r²SCAN run on PbAgSm [P6_3mc] finished: volume-normalised absorption cross-section of a small spherical particle in water over 400–700 nm = 12 μm²/μm³, volume-normalised absorption cross-section of a small spherical particle in water over 700–1350 nm = 2.8 μm²/μm³
r²SCAN run on Cr4Zr4Si7 [I4/mmm] finished: formation energy per atom = -0.60 eV/atom
r²SCAN run on CuCoY2Ge4 [Amm2] finished: mean imaginary part of the interband dielectric function from 800 to 2500 nm = 34
r²SCAN run on Ga7Zn5 [C2/m] finished: unscreened free-carrier plasma energy ħω_p = 9.16 eV, smallest principal Drude plasma energy ħω_p = 8.02 eV, lowest volume plasmon energy E_p = 13.51 eV, localized surface plasmon resonance quality factor −ε_1/ε_2 at 633 nm = 2.2, solar absorptance of an opaque sample = 9 %, VLT (10 nm film) = 8 %
r²SCAN run on Sc11Ge10 [I4/mmm] finished: formation energy per atom = -0.89 eV/atom
r²SCAN run on Zn2MgSeO6 [C2/c] finished: m_e* (DOS) = 0.33 m₀, effective conduction band density of states (300 K) = 4.8e+18 per cm³, ΔE to next CB = 1.67 eV, hole effective mass m_h* = 3.7 m₀, effective hole mass for density of states calculations = 15 m₀, N_v at 300 K = 1.5e+21 per cm³
r²SCAN run on InAlRuO6 [P-31c] finished: Al quadrupolar coupling constant C_Q (absolute value) = 0.629 MHz, highest zero-field quadrupole resonance frequency of the Al nuclei = 0.189 MHz, EFG V_zz (Ru) = 3.14 ×10²¹ V/m², (V_xx − V_yy)/V_zz at the Ru site = 0.00, Ru quadrupolar coupling constant C_Q (absolute value) = 34.9 MHz, highest zero-field quadrupole resonance frequency of the Ru nuclei = 10.5 MHz
r2SCAN+rVV10 run on Bi2NdRb3Se6 [C2/m] finished: mean atomic volume = 31.9 Å3/atom
r²SCAN run on AuPd4Mg2Te [R-3m] (remark: elastically unstable) finished: mass density = 9.92 g/cc
r²SCAN run on W6VNb [P4/mmm] finished: Bader volume averaged over Nb sites = 13.2 Å³, Bader volume averaged over V sites = 10.2 Å³, Bader volume averaged over W sites = 17.1 Å³
r²SCAN run on ZnPt9Pd2 [P4/mmm] finished: reflectivity for light of wavelength 450 nm = 68 %, reflectivity for light of wavelength 550 nm = 76 %, reflectivity for light of wavelength 633 nm = 77 %, reflectivity for light of wavelength 650 nm = 77 %
r²SCAN run on Pd2TbGe2 [I4/mmm] finished: second-order elastic constant C11 = 176 GPa, second-order elastic constant C12 = 74.0 GPa, second-order elastic constant C13 = 112 GPa, second-order elastic constant C33 = 191 GPa, second-order elastic constant C44 = 48.2 GPa, second-order elastic constant C66 = 30.3 GPa